AuI in C2/m, freestanding sheet, N = 2 layers | rVV10 | energy of cleavage 0.3 J m-2
(100)-oriented VW8 surface in I4/mmm, 9.4 Å thick | HISS | calculated Eg 0.0 eV
Bi3InTe6 in Cmc21, (010) surface, 7.6 Å film | r2SCAN | calculated Eg 1.0 eV
NaMg2AlSe2S2 in Fmm2 | vdW-DF2 (remark: doubtful: it relaxed to a cell whose proportions differ from the given one's by over 8%) | isotropic aggregate VP 5.024 km s⁻¹ | polycrystalline transverse sound velocity 2.554 km s⁻¹ | ΘD (elastic) 288.8 K
(110)-oriented In3Te surface in P4/mmm, 5.6 Å thick | r2SCAN+SOC | E_surf 0.3 J m-2
L12 Pt3Ag in Pm-3m, Zr substituting for Pt, 1 in 24 | PET-OMAD-S (machine-learned potential) | substitutional energy -3.2 eV
ZrCuSn in P31m, neutral Sn vacancy defect (6-fold site), 27-atom cell, chemical potentials of the pure elements | GAM (remark: doubtful: it includes the strain energy of another functional's geometry) | E_form 3.2 eV
Rh3Al in P4/mbm, neutral Rh-on-Al antisite, supercell size: 32 atoms, chemical potential limit: Al-rich | optPBE-vdW (remark: doubtful: it includes the strain energy of another functional's geometry) | E_form 3.3 eV